Simulation summary

Crystal & Functional & Remark & Result \\
\hline
Sb24Si20S56 glass & a learned potential & - & density 2.839 g/cm³; number density 32.39 atoms/nm³; mean coordination 2.68 \\
non-crystalline SiSeS (atomic ratio Si:Se:S = 5:62:33) & r2SCAN with HSE06's shift & a learned potential made the glass; this method failed a lab check: Tauc gap, between like materials & calculated Tauc gap 1.72 eV \\
a-CuZrPtB (atomic ratio Cu:Zr:Pt:B = 45:19:18:18) & r²SCAN & a learned potential made the glass & density 10.16 g/cm³; mean coordination 11.4; mean bond length 2.633 Å; formation energy -0.282 eV/atom \\
amorphous Si62La17Ti16Y5 oxide & r2SCAN+rVV10 & a learned potential made the glass & density 3.489 g/cm³; Young's modulus 69.8 GPa; mean coordination of the cations 4.86; mean bond length 1.956 Å; formation energy -3.20 eV/atom \\
a-FeCoB (atomic ratio Fe:Co:B = 56:20:24) & r²SCAN & a learned potential made the glass & density 7.506 g/cm³; mean coordination 12.1; mean bond length 2.434 Å; formation energy -0.00353 eV/atom \\
non-crystalline SbTe & r2SCAN with HSE06's shift & a learned potential made the glass & refractive index at 1550 nm 5.247 \\
non-crystalline GeSbS (atomic ratio Ge:Sb:S = 11.5:24:64.5) & r2SCAN+D3 & a learned potential made the glass & calculated gap without tail states 2.02 eV \\
non-crystalline Zr–Ti–Ba–O (16.9 at.% Zr, 15.3 at.% Ti, 1.7 at.% Ba and 66.1 at.% O) & r²SCAN & a learned potential made the glass & static dielectric constant 25.4 \\
non-crystalline La–Zr–O–N (29.3 at.% La, 9.8 at.% Zr, 56.1 at.% O and 4.9 at.% N) & r2SCAN with HSE06's shift & a learned potential made the glass & calculated Tauc gap 3.74 eV; refractive index at 633 nm 2.143 \\
non-crystalline Si–Al–O (29.4 at.% Si, 4.8 at.% Al and 65.9 at.% O) & r²SCAN & a learned potential made the glass & formation energy -2.923 eV/atom \\
non-crystalline Si–Al–Y–O–N (22 at.% Si, 16.3 at.% Al, 2 at.% Y, 35.8 at.% O and 23.9 at.% N) & HSE06 & a learned potential made the glass & calculated gap with tail states 4.08 eV \\
non-crystalline Si–Al–O–N (21 at.% Si, 20.2 at.% Al, 31.7 at.% O and 27 at.% N) & r2SCAN+rVV10 & a learned potential made the glass & density 2.995 g/cm³; Young's modulus 180 GPa; mean coordination of the cations 4.19; mean bond length 1.776 Å; formation energy -2.15 eV/atom \\
non-crystalline La–Pb–Hf–Bi–O (20.1 at.% La, 7.6 at.% Pb, 6.8 at.% Hf, 5.6 at.% Bi and 59.8 at.% O) & r2SCAN with HSE06's shift & a learned potential made the glass & calculated Tauc gap 3.42 eV; refractive index at 633 nm 2.212 \\
non-crystalline GeTeSe (atomic ratio Ge:Te:Se = 29:25.6:45.4) & a learned potential & - & density 4.452 g/cm³; number density 29.94 atoms/nm³; mean coordination 2.603 \\
non-crystalline Si–Al–Ca–O–N (21.3 at.% Si, 15.4 at.% Al, 6 at.% Ca, 28.7 at.% O and 28.7 at.% N) & r²SCAN & a learned potential made the glass & static dielectric constant 8.82 \\
non-crystalline Si–P–O (25.8 at.% Si, 6.5 at.% P and 67.7 at.% O) & r2SCAN with HSE06's shift & a learned potential made the glass & calculated Tauc gap 7.84 eV; refractive index at 633 nm 1.473 \\
non-crystalline B–Ca–O–N (33.6 at.% B, 14.4 at.% Ca, 26.5 at.% O and 25.5 at.% N) & r2SCAN+rVV10 & a learned potential made the glass & mean bond length 1.918 Å; formation energy -1.97 eV/atom \\
non-crystalline SiCN:H (13 at.% Si, 50 at.% C, 6 at.% N and 31 at.% H, 2.228 g/cm3) & r2SCAN+rVV10 & a learned potential made the glass & Young's modulus 161 GPa; mean coordination 3.48; mean bond length 1.631 Å; formation energy 0.0936 eV/atom; pressure 5.9 GPa \\
amorphous Si70Al30 oxynitride with 47% N & r²SCAN & a learned potential made the glass & static dielectric constant 7.10 \\
non-crystalline Mg–Si–O–N (21.7 at.% Mg, 21.7 at.% Si, 39.6 at.% O and 17 at.% N) & r²SCAN & a learned potential made the glass & static dielectric constant 8.45 \\
non-crystalline La–Si–Ta–O–N (20.1 at.% La, 17.3 at.% Si, 2.8 at.% Ta, 35.9 at.% O and 23.9 at.% N) & HSE06 & a learned potential made the glass & calculated gap with tail states 3.66 eV \\
non-crystalline GeAsS (atomic ratio Ge:As:S = 21.5:24:54.5) & HSE06 & a learned potential made the glass & calculated gap without tail states 2.58 eV \\
non-crystalline SiN1.174 (3.144 g/cm3) & r2SCAN with HSE06's shift & a learned potential made the glass; this method failed a lab check: refractive index & refractive index at 633 nm 2.340 \\
non-crystalline InGeTeSe (atomic ratio In:Ge:Te:Se = 15:25:33:27) & r2SCAN with HSE06's shift & a learned potential made the glass; this method failed a lab check: Tauc gap, between like materials & calculated Tauc gap 0.838 eV \\